Calculated properties

TASK on r2SCAN geometries run on heavily Sn-doped InN (P6₃mc) at a doping level of 8.9×10²⁰ cm⁻³ (2.78% of In replaced), periodically repeated neutral dopants, lattice constants fixed at the undoped r2SCAN values, no SOC (remark: not checked against measurements) finished: Fermi energy above the conduction band edge for jellium doping of the pure host to the same electron density = 1.546 eV
TASK on r2SCAN geometries run on cubic In₂O₃ (space group Ia-3) in which Mo replaces 1.56% of the In atoms (4.8×10²⁰ cm⁻³), neutral dopant in a periodic supercell, site coordinated by 6 O, undoped r2SCAN lattice parameters, site symmetry -3, without SOC (remark: not checked against measurements; another form is close in energy, and other methods may prefer it; dopant states pin the Fermi level, so the carrier count is an estimate) finished: electron Fermi energy (E_F − E_c) from the unperturbed host band structure at the same carrier concentration = 0.175 eV, density of states at the Fermi energy for a rigid-band model of the pristine host with equal electron density = 3.8e+20 per eV per cm³
LAK on r2SCAN geometries run on heavily Sc-doped ZnO (P6₃mc) at a doping level of 5.9×10²⁰ cm⁻³ (1.39% of Zn replaced), periodically repeated neutral dopants, lattice constants fixed at the undoped r2SCAN values, no SOC (remark: not checked against measurements) finished: Fermi energy above the conduction band edge for jellium doping of the pure host to the same electron density = 0.836 eV
LAK on r2SCAN geometries run on BP (F-43m) with S on 3.12% of the P sites (1.3×10²¹ cm⁻³), periodic array of neutral dopants, at the undoped r2SCAN lattice, no spin-orbit coupling (remark: not checked against measurements) finished: electron Fermi energy (E_F − E_c) from the unperturbed host band structure at the same carrier concentration = 0.296 eV, density of states at the Fermi energy for a rigid-band model of the pristine host with equal electron density = 6.9e+21 per eV per cm³
TASK on r2SCAN geometries run on heavily sulfur-doped GaP (F-43m, 1.5×10²¹ dopant atoms/cm³ on 6.25% of the phosphorus sites), periodically repeated neutral dopants, lattice constants fixed at the undoped r2SCAN values, no SOC (remark: not checked against measurements; the sampled k-points may miss some valleys) finished: E_F relative to the CB edge = 0.304 eV
LAK on r2SCAN geometries run on wz-CdS (P6_3mc) with 2.78% I substitution on the S sublattice, 5.5×10²⁰ cm⁻³, periodic dopant array, charge state q = 0, cell fixed to the undoped r2SCAN+rVV10 lattice, no SOC (remark: not checked against measurements) finished: Fermi energy above the conduction band edge for jellium doping of the pure host to the same electron density = 0.887 eV
DFT (r2SCAN) run on Ce-doped Zn₂SnO₄ (P₄₁₂₂), 12.5% Ce_Zn, 3.1×10²¹ cm⁻³, dopants: neutral and periodic, site neighbors: 4 O, lattice: undoped r2SCAN, SOC: off (remark: not checked against measurements) finished: E_F relative to the CB edge = 1.783 eV
LAK on r2SCAN geometries run on Zn2SnO4 (P4122) with W on 12.5% of the Sn sites (1.5×10²¹ cm⁻³), periodic array of neutral dopants, at the undoped r2SCAN lattice, no spin-orbit coupling (remark: not checked against measurements; the band is ill-defined, so it's taken as rigid; dopant states pin the Fermi level, so the carrier count is an estimate) finished: E_F relative to the CB edge = 0.326 eV
TASK on r2SCAN geometries run on GaSb (F-43m) with Se on 3.12% of the Sb sites (5.5×10²⁰ cm⁻³), periodic array of neutral dopants, at the undoped r2SCAN+rVV10 lattice, no spin-orbit coupling (remark: not checked against measurements) finished: electron Fermi energy (E_F − E_c) from the unperturbed host band structure at the same carrier concentration = 0.546 eV, density of states at the Fermi energy for a rigid-band model of the pristine host with equal electron density = 2.8e+21 per eV per cm³
LAK on r2SCAN geometries run on Zn2SnO4 (P4122) with W on 6.25% of the Sn sites (7.7×10²⁰ cm⁻³), periodic array of neutral dopants, at the undoped r2SCAN lattice, no spin-orbit coupling (remark: not checked against measurements; dopant states pin the Fermi level, so the carrier count is an estimate) finished: electron Fermi energy (E_F − E_c) from the unperturbed host band structure at the same carrier concentration = 0.831 eV, density of states at the Fermi energy for a rigid-band model of the pristine host with equal electron density = 1.3e+21 per eV per cm³
DFT (r2SCAN) run on F_O-doped TiO₂ anatase (I41/amd) at 0.781% O-site occupancy (4.6×10^20 cm^-3), periodically repeated neutral dopants, lattice constants fixed at the undoped r2SCAN values, no SOC (remark: not checked against measurements) finished: Fermi energy above the conduction band edge for jellium doping of the pure host to the same electron density = 0.212 eV
LAK on r2SCAN geometries run on F-substituted cubic SrTiO₃ (Pm-3m) ([F] = 1.0×10²¹ cm⁻³, 2.08% of O sites), periodically repeated neutral dopants, lattice constants fixed at the undoped r2SCAN values, no SOC (remark: not checked against measurements; forms that distort the whole host were lower) finished: electron Fermi energy (E_F − E_c) from the unperturbed host band structure at the same carrier concentration = 0.147 eV, density of states at the Fermi energy for a rigid-band model of the pristine host with equal electron density = 1.3e+22 per eV per cm³
LAK on r2SCAN geometries run on MgZnO2 (Pmc21) with Mo on 6.25% of the Mg sites (1.3×10²¹ cm⁻³), ordered alloy, periodic array of neutral dopants, at the undoped r2SCAN lattice, site symmetry 1, no spin-orbit coupling (remark: not checked against measurements; another form is close in energy, and other methods may prefer it) finished: electron Fermi energy (E_F − E_c) from the unperturbed host band structure at the same carrier concentration = 1.084 eV, density of states at the Fermi energy for a rigid-band model of the pristine host with equal electron density = 2.3e+21 per eV per cm³
LAK on r2SCAN geometries run on cubic In₂O₃ (space group Ia-3) in which Hf replaces 1.56% of the In atoms (4.8×10²⁰ cm⁻³), neutral dopant in a periodic supercell, site coordinated by 6 O, undoped r2SCAN lattice parameters, site symmetry 2, without SOC (remark: not checked against measurements; another form is close in energy, and other methods may prefer it) finished: electron Fermi energy (E_F − E_c) from the unperturbed host band structure at the same carrier concentration = 0.813 eV, density of states at the Fermi energy for a rigid-band model of the pristine host with equal electron density = 1.1e+21 per eV per cm³
HSE06 on r2SCAN geometries run on α-Ga₂O₃ (R-3c) with Ge at 3.12% of the Ga positions and a dopant density of 1.3 × 10²¹ /cm³, periodically repeated neutral dopants, lattice constants fixed at the undoped r2SCAN values, no SOC (remark: not checked against measurements) finished: electron Fermi energy (E_F − E_c) from the unperturbed host band structure at the same carrier concentration = 1.294 eV, density of states at the Fermi energy for a rigid-band model of the pristine host with equal electron density = 1.9e+21 per eV per cm³
HSE06 on r2SCAN+rVV10 geometries run on γ-InSe (R3m) doped with Si on 6.25% of the In sites (1.1×10²¹ cm⁻³), bulk layered material, dopants in the neutral charge state, periodically repeated, on the site beside 3 Se and 1 In above the midplane of its layer (along z), pristine-host r2SCAN+rVV10 cell, 3m point symmetry, without SOC (remark: not checked against measurements; another form is close in energy, and other methods may prefer it; the sampled k-points may miss some valleys) finished: Fermi energy above the conduction band edge for jellium doping of the pure host to the same electron density = 0.896 eV
DFT (r2SCAN) run on SnO2 (P42/mnm) with I on 3.12% of the O sites (1.7×10²¹ cm⁻³), periodic array of neutral dopants, at the undoped r2SCAN lattice, site symmetry m, no spin-orbit coupling (remark: not checked against measurements; the host is distorted throughout the cell; another form is close in energy, and other methods may prefer it) finished: Fermi energy above the conduction band edge for jellium doping of the pure host to the same electron density = 1.587 eV
TASK on r2SCAN geometries run on InGaZnO4 (R3m) with F on 1% of the O sites (4.9×10²⁰ cm⁻³), crystal with Ga and Zn in separate layers, periodic array of neutral dopants, site beside 1 Ga and 3 Zn, at the undoped r2SCAN lattice, site symmetry 3m, no spin-orbit coupling (remark: not checked against measurements; another form is close in energy, and other methods may prefer it) finished: E_F relative to the CB edge = 0.711 eV
HSE06 on r2SCAN geometries run on cubic ZnS (F-43m) doped with I on 3.12% of the S sites (8.0×10²⁰ cm⁻³), periodically repeated neutral dopants, lattice constants fixed at the undoped r2SCAN values, no SOC (remark: not checked against measurements) finished: electron Fermi energy (E_F − E_c) from the unperturbed host band structure at the same carrier concentration = 1.032 eV, density of states at the Fermi energy for a rigid-band model of the pristine host with equal electron density = 2.6e+21 per eV per cm³
DFT (r2SCAN) run on cubic ZnS (F-43m) doped with Cl on 1.56% of the S sites (4.0×10²⁰ cm⁻³), periodically repeated neutral dopants, lattice constants fixed at the undoped r2SCAN values, no SOC (remark: not checked against measurements) finished: Fermi energy above the conduction band edge for jellium doping of the pure host to the same electron density = 0.733 eV